N on O's site with added H near the interface of amorphous HfO2 on amorphous In2O3, 5.5 Å into the amorphous In2O3 from interface 1; HSE06 (remark: one site in one model; includes a wider rearrangement of the stack; an unsure charge correction; the passivant doesn't stay bonded at the defect; not checked against measurements); binding energy of H relative to interstitial H at 4.9 Å into the amorphous In2O3, positive for bound, E_F at the a-In2O3 VBM: 0.12 eV; E_B, positive when bound, relative to interstitial H 4.9 Å deep in amorphous In2O3, E_F at the centre of the amorphous In2O3 gap: 0.12 eV; binding energy (positive if bound) relative to interstitial H 4.9 Å into the amorphous In2O3, Fermi level at the CBM of amorphous In2O3: 0.12 eV